First-principles data

## loss of one Br atom from adsorbed MoBr₄ to the Mo(110) surface, leaving MoBr₃* and Br*, at a CO precoverage of 10.7 per nm², 1.12 nm² cell
rev-vdW-DF2 results
Mo-Br distance in the transition state (breaking bond): 3.48 Å
magnitude of the transition state's imaginary frequency (rigid slab): 24 cm-1
net Bader charge on the adsorbate in the transition state: 0.65 e
zero-point correction to the forward barrier: 0.00 eV

## MoBr₄(ads) → MoBr₃(ads) + Br(ads) on MoSi₂(112) (tetragonal, Si termination, Cl precoverage 8.1 nm⁻²), 1.24 nm² cell
rev-vdW-DF2 results
remark: the layer has a lower arrangement that the search missed; the saddle has no imaginary mode on a rigid slab; the surface itself rearranges; the layer rearranges into a higher form than its reference, and a lower one may exist; may include a further rebuilding of the surface
Mo-Br distance in the transition state (breaking bond): 3.47 Å
net Bader charge on the adsorbate in the transition state: -0.58 e
zero-point correction to the forward barrier: 0.01 eV